At the LAK on r2SCAN geometries level, a Ga atom (bonded to 4 O; 3.07 Å from the defect) at interstitial H (charge +1; as a hydroxyl; nearest metals Ga at 2.3 Å, Ga at 2.5 Å, Zn at 2.6 Å, Ga at 2.6 Å and Zn at 3.1 Å) in non-crystalline Ga-Zn oxide of metal composition Ga:Zn = 5:1 (remark: such values missed their lab check; a learned potential made the glass) shows a quadrupole coupling C_Q of ⁷¹Ga of -20.1 MHz.
At the ωB97M-V/SMD//B3LYP-D4 level, the first intermediate in the aqueous cleavage of the Si-O bond of Si(OH)3-OH by water (helped by F⁻) (3 further explicit waters, etchant at 1 mol/L, associative path; at this point: adduct) shows a Si-O Wiberg bond order (bond to the leaving group) of 0.66, an intrinsic atomic orbital charge on the central Si of 1.87 e and an intrinsic atomic orbital charge on the leaving O of -0.89 e.
At the r2SCAN on HSE06 geometries level, a Ge-for-Al substitution adjacent to a F-for-O substitution in alpha-aluminium oxide (space group No. 167) (charge +1, spin 1/2, about C1 symmetry, nucleus: O with 1 Ge at 1.88 Å and 3 Al at 1.89 to 2.05 Å, 1.88 Å from the atom with the most spin) (remark: this charge is never the stable one; in a test radical the isotropic part was over 25% off the all-electron value) shows an isotropic ¹⁷O hyperfine coupling a of -7.42 MHz and an axial ¹⁷O hyperfine coupling b (A∥ = a + 2b) of -3.12 MHz.
At the r2SCAN with semicore states level, an O atom (bonded to 2 Ga and 1 Zn at 1.78 to 1.95 Å) in non-crystalline Ga-Zn oxide of metal composition Ga:Zn = 2:1 (pristine structure from quench run 6) (remark: such values missed their lab check; a learned potential made the glass) shows a quadrupole coupling C_Q of ¹⁷O of 4.83 MHz.